DFT results

Calculations on an isolated sheet of HSi₃ (with Br for the outermost H) with DFT-PBE yield a conduction band minimum below the vacuum level of 4.46 eV.